According to r2SCAN + SOC, mobile electrons in orthorhombic dirubidium chromate (space group Pnma, orthorhombic) (remark: The electrons are so heavy that they may hop rather than move in bands, which the calculation assumes) has a thermoelectric power (TEP) at 900 K with doping of 1e+18 per cubic centimetre of -839 μV/K, a thermoelectric power (TEP) at 900 K with doping of 1e+19 per cubic centimetre of -641 μV/K, a thermoelectric power (TEP) at 900 K with doping of 1e+20 per cubic centimetre of -442 μV/K and a thermoelectric power (TEP) at 900 K with doping of 1e+21 per cubic centimetre of -242 μV/K.
At the HSE06 + SOC level, Bi2TeSe2 (space group R3m) shows an intrinsic conductivity normalised by the relaxation time τ at 300 K of 0.25 ×10¹⁸ per Ω m s, an intrinsic conductivity normalised by the relaxation time τ at 600 K of 1.0 ×10¹⁸ per Ω m s and an intrinsic conductivity normalised by the relaxation time τ at 900 K of 2.5 ×10¹⁸ per Ω m s.
According to HSE06 + SOC, mobile electrons in rhombohedral Ba2CaB6O12 (space group R-3c, rhombohedral) has a thermoelectric power (TEP) at 300 K with doping of 1e+18 per cubic centimetre of -420 μV/K, a thermoelectric power (TEP) at 300 K with doping of 1e+19 per cubic centimetre of -228 μV/K and a thermoelectric power (TEP) at 300 K with doping of 1e+20 per cubic centimetre of -77 μV/K.
According to r2SCAN+rVV10, tetragonal AgMg2GaTe4 (space group I-42m, tetragonal) has a maximum phonon wavenumber of 287 cm^-1, a highest LO phonon frequency at Γ of 287 cm^-1, an average phonon frequency ⟨ω⟩ of 139 cm^-1, a Debye temperature θ_D from the average phonon frequency of 266 K, a widest phononic band gap of 58 cm^-1 and a zero-point energy correction of 25.8 meV atom⁻¹.
At the DFT (r2SCAN) level, orthorhombic La2SnS5 (space group Pbam, orthorhombic) (T/K = 300) shows an ω at 50% κ_ph accumulation of 57 cm^-1 and an ω at 90% κ_ph accumulation of 145 cm^-1.
According to DFT (r2SCAN), orthorhombic KPrF4 (space group Pnma, orthorhombic) (T/K = 300) has an ω at 50% κ_ph accumulation of 55 cm^-1 and an ω at 90% κ_ph accumulation of 141 cm^-1.
At the r2SCAN+rVV10 level, orthorhombic K2AgBi (space group Cmcm, orthorhombic) shows a NLO coefficient d_powder of 0.00 pm/V and a maximum SHG coefficient d for parallel pump and harmonic polarizations of 0.00 pm/V.
At the r2SCAN and HSE06 level, monoclinic Ba2NdRuO6 (space group C2/m, monoclinic) shows an electronic contribution to the dielectric constant of 5.04, an ionic contribution to the dielectric constant of 22.4, an index of refraction of 2.24, a double refraction of 0.011, a below-gap reflectance of 0.147 and an electronic polarisability of 21.1 Å³ per formula unit.